DFT results

Crystal & Symmetry & System & Method & Remark & Result \\
\hline
hexagonal tungsten mononitride & P-6m2, no. 187 & +3.6% uniaxial strain parallel to [1-100] & DFT-LDA & doubtful & energy relative to the unstrained cell 21.62 meV/atom \\
TaIr3O8 & Cmmm, no. 65 & -2.25% uniaxial strain parallel to [001] & GGA-PBE & - & energy relative to the unstrained cell 5.522 meV/atom; uniaxial stress, positive in tension -6.662 GPa \\
TiGeSi2O8 & Immm, no. 71 & biaxial ε∥ = -1%, (100) plane & rigid-ion Morse (force field) & - & energy relative to the unstrained cell 2.657 meV/atom; mean in-plane stress, positive in tension -4.817 GPa \\
Sb2SeTe2 & R3m, no. 160 & uniaxial [11-20] strain of +2%, laterally clamped & r²SCAN+D3(BJ) & - & energy relative to the unstrained cell 2.889 meV/atom; uniaxial stress, positive in tension 1.513 GPa \\
PtAgCuAl & Pmmm, no. 47 & biaxial ε∥ = +1%, (001) plane & PET-MAD-S 1.6 (machine-learned potential) & - & energy relative to the unstrained cell 1.955 meV/atom; mean in-plane stress, positive in tension 2.121 GPa \\
Cd2SSe & Cm & -0.5% biaxial strain in the (100) plane & MACE-MPA-0+D3(BJ) (machine-learned potential) & - & energy relative to the unstrained cell 0.221 meV/atom; mean in-plane stress, positive in tension -0.259 GPa \\
TaNb3O8 & Cmmm, no. 65 & biaxial ε∥ = +1%, (001) plane & GGA-PBE & doubtful & energy relative to the unstrained cell 2.130 meV/atom \\
RbFeF4 & P4/mmm & +3% biaxial strain in the (001) plane, other dimensions held & PET-OMat-S (machine-learned potential) & - & energy relative to the unstrained cell 12.64 meV/atom; mean in-plane stress, positive in tension 3.654 GPa \\
AuSbTe2 & R3m, no. 160 & biaxial ε∥ = -0.5%, (0001) plane & GGA-PBE & doubtful & energy relative to the unstrained cell 0.113 meV/atom \\
SiSn & Cm, no. 8 & biaxial ε∥ = +1%, (100) plane & PET-OMAD-S (machine-learned potential) & - & energy relative to the unstrained cell 1.917 meV/atom; mean in-plane stress, positive in tension 1.114 GPa \\
Al2NP & R3m, no. 160 & biaxial ε∥ = +0.75%, (0001) plane & PBE+D3(BJ) & - & energy relative to the unstrained cell 1.138 meV/atom; mean in-plane stress, positive in tension 1.678 GPa \\
MgZnSe2 & R3m, no. 160 & +1.5% uniaxial strain parallel to [0001] & GGA-PBE & - & energy relative to the unstrained cell 1.309 meV/atom; uniaxial stress, positive in tension 1.121 GPa \\
Al2PAs & R3m, no. 160 & uniaxial [1-100] strain of -1.5%, laterally clamped & PBE+D4 & - & energy relative to the unstrained cell 2.282 meV/atom; uniaxial stress, positive in tension -2.284 GPa \\
InGaPAs & R3m, no. 160 & +1.5% uniaxial strain parallel to [0001] & r²SCAN & - & energy relative to the unstrained cell 2.167 meV/atom; uniaxial stress, positive in tension 1.961 GPa \\
Ni2Al5 & I4/mmm, no. 139 & +1.2% uniaxial strain parallel to [110] & EAM (force field) & - & energy relative to the unstrained cell 0.592 meV/atom; uniaxial stress, positive in tension 1.170 GPa \\
Fe2Co3Pt3 & P4mm, no. 99 & -1% uniaxial strain parallel to [100] & EAM (force field) & - & energy relative to the unstrained cell 0.392 meV/atom; uniaxial stress, positive in tension -1.004 GPa \\